[PET-MAD-S 1.6 (machine-learned potential)] Al3VC2P2 [P-3m1]: C44 = 39.04 GPa, VRH Poisson's ratio = 0.318, polycrystalline longitudinal sound velocity = 8.171 km/s, aggregate shear-wave velocity VS = 4.224 km/s, θD from the mean sound velocity = 619.0 K
[rev-vdW-DF2] Al2SeS [P21/m]: lowest optical phonon frequency at Γ (imaginary shown as negative) = 64.58 1/cm